We ran HSE06-D3(BJ)//r2SCAN+rVV10 on the etch step (*O)2Si(OH)2 + H2O(g) + H2O(g) → (*O)Si(OH)3 + *OH + H2O(g) (H2O breaking the Si-O back bond, with a second H2O as the proton's relay; once the site has reacted with 1 H2O) on α-SiO<sub>2</sub> (quartz) (10-10) with 7.6 vicinal Si–OH per nm² (periodic slab with a lateral area of 1.31 nm²) (remark: not checked against measurements) and found that its co-adsorption energy of both molecules before reaction (negative if bound) is -1.32 eV, its reaction energy (from the separated reactants to the separated products) is 0.30 eV, its reaction energy (from the separated reactants to the separated products, at the best site found) is -0.28 eV and its reaction energy (from the separated reactants to the adsorbed products, before desorption) is -0.15 eV.